Calculated properties

HSE06 on r²SCAN geometries run on InGaZnO4 with an amorphous structure, Zn atom (bonded to 4 O; 2.34 Å from the defect) at an O vacancy with one H 2.3 Å away (charge -1; as H on metal; the missing O was bonded to 1 In and 2 Ga; the metals nearest to the vacant site are Ga at 1.5 Å, Zn at 1.6 Å, Zn at 2.3 Å, Ga at 2.5 Å and Ga at 3.0 Å) (remark: such values missed their lab check; a learned potential made the glass; metals trap two of the electrons, and in HSE06 such forms are almost never as stable as charge +1; the sign means little, as η is near 1) finished: C_Q(⁶⁷Zn) = 30.1 MHz
PBEsol on HSE06 geometries run on m-hafnium dioxide, hydrogen–calcium complex (H_i–Ca_Hf), charge 0, spin 1/2, about C1 symmetry, nucleus: Ca with 1 H at 2.18 Å and 7 O at 2.21 to 2.48 Å, part of the defect, 2.48 Å from the atom with the most spin (remark: this charge is never the stable one) finished: spin-up minus spin-down electron count in the atom's Voronoi cell = 0.006 electrons
DFT-r2SCAN run on amorphous Ga-Zn oxide (Ga:Zn = 1:2), O atom (bonded to 3 Zn; 3.07 Å from the defect) at an O vacancy (charge 0; the missing O was bonded to 1 Ga and 3 Zn; nearest metals Zn at 1.7 Å, Zn at 1.8 Å, Zn at 1.9 Å, Ga at 3.0 Å and Zn at 3.2 Å) (remark: not checked against measurements; a learned potential made the glass; includes a lasting rearrangement of the glass; with the core hole its sign may differ) finished: O 1s XPS binding energy shift (initial-state approximation) referenced to the mean of all O sites in the defect-free film = -0.82 eV, initial-state O 1s core-level binding energy shift relative to the same atom in the defect-free structure = -0.08 eV
ωB97M-V//ωB97X-D3(BJ) run on the gas-phase dissociative ionization e⁻ + GeMe3(NiPr2) → GeMe3 + NiPr2⁺ (rearranged) + 2 e⁻ (remark: not checked against measurements) finished: 0 K thermochemical threshold energy = 7.73 eV